- low-density a-InGaZnO4 model with ρ = 4.75 g·cm⁻³, O atom (bonded to 1 In and 2 Zn; 3.53 Å from the defect) at an O vacancy holding one H (charge -1; as H on metal; the missing O was bonded to 2 In and 1 Ga; nearest metals Ga at 1.9 Å, In at 2.0 Å, In at 3.1 Å, Zn at 3.1 Å and In at 3.8 Å): r2SCAN (remark: such values missed their lab check; a learned potential made the glass; it may ionize in a larger cell; metals trap two of the electrons, and in HSE06 such forms are almost never as stable as charge +1) quadrupole coupling C_Q of ¹⁷O 4.55 MHz, field-gradient asymmetry η 0.35
- amorphous In-Ga-Zn oxide (In:Ga:Zn = 1:1:2), O atom (bonded to 1 In, 1 Ga and 2 Zn at 1.88 to 2.31 Å), defect-free, quenched sample 6: HSE06 on r2SCAN geometries (remark: such values missed their lab check; a learned potential made the glass; the sign means little, as η is near 1) quadrupole coupling C_Q of ¹⁷O -2.02 MHz
- amorphous phase of In-Ga-Zn-O with 1:3:2 cation stoichiometry, O atom (bonded to 2 Ga and 1 Zn; 3.81 Å from the defect) at an O vacancy holding one H (charge -1; as H on metal; the missing O was bonded to 2 In and 1 Ga; nearest metals Ga at 1.8 Å, In at 1.8 Å, In at 2.0 Å, Ga at 3.2 Å and Ga at 3.2 Å): r2SCAN (remark: such values missed their lab check; a learned potential made the glass; it may ionize in a larger cell; metals trap two of the electrons, and in HSE06 such forms are almost never as stable as charge +1) quadrupole coupling C_Q of ¹⁷O 5.29 MHz, field-gradient asymmetry η 0.56
- amorphous phase of In-Ga-Zn-O with 5:1:3 cation stoichiometry, O atom (bonded to 3 In and 1 Zn; 3.21 Å from the defect) at an O vacancy holding two H (charge 0; as two H on metals; the missing O was bonded to 2 In and 1 Zn; nearest metals In at 2.1 Å, In at 2.1 Å, Zn at 2.2 Å, In at 3.2 Å and Zn at 3.2 Å): r2SCAN (remark: such values missed their lab check; a learned potential made the glass) quadrupole coupling C_Q of ¹⁷O 3.24 MHz, field-gradient asymmetry η 0.76